{"compound": "zinc-blende InP", "system": "NM calculation", "method": "HSEsol", "formation enthalpy [eV per atom]": -0.32, "lab value": "InP (sphalerite, F-43m): formation enthalpy -22 kcal/mol (298 K)"}